First-principles data

strontium-doped HfO$_2$ in the polar Pca2_1 phase, Sr on 6.25% of cation sites with compensating V_O on 3.12% of O sites, unstressed, a single quasi-random Hf$_{30}$Sr$_2$O$_{62}$ supercell, uniform P reversal in which polar and spacer layers trade places
functional: HSE06 on r2SCAN+rVV10 geometries
remark: not checked against measurements; the band's highest image may be no saddle
switching barrier: 60.5 meV per formula unit

HfO$_2$ in the polar orthorhombic Pca2_1 structure with Zr replacing 25% of the cations, the dopants filling adjacent (001) cation planes of the polar phase in turn, mechanically free Hf$_{24}$Zr$_8$O$_{64}$ cell, single-domain switching by way of Pbcm, oxygen traversing the cation layers
functional: r2SCAN meta-GGA
remark: not checked against measurements
switching barrier: 172.2 meV per formula unit
energy of the reversed state relative to the start, with the dopants left in place: 0.0 meV per formula unit
spontaneous polarization (half the charge switched along c): 68.9 μC/cm²

o-HfO$_2$ (Pca21) with 6.25 cation % La filled layer by layer into adjacent cation planes stacked along [001] and compensating vacancies at 1.56% of the O positions, zero stress, Hf$_{30}$La$_2$O$_{63}$ supercell, homogeneous polarization switching via the tetragonal phase
functional: DFT (PBEsol)
remark: not checked against measurements; the tetragonal structure is distorted
switching barrier: 67.2 meV per formula unit
energy of the reversed state relative to the start, with the dopants left in place: 38.6 meV per formula unit
spontaneous polarization (half the charge switched along c): 50.5 μC/cm²

Hf$_{0.5}$Zr$_{0.5}$O$_2$ in the polar orthorhombic Pca2_1 structure with Al replacing 6.25% and Sc replacing 6.25% of the cations, charge-balanced by vacancies on 3.12% of the O sites, cell relaxed to zero stress, single Hf$_{14}$Zr$_{14}$Al$_2$Sc$_2$O$_{62}$ SQS, lowest-energy polarization inversion path found with no imposed uniformity, 32 f.u.
functional: DFT-LDA
remark: not checked against measurements; a more distorted form of the stress-free polar phase is lower; its saddle is one of uniform reversal
switching barrier: 45.7 meV per formula unit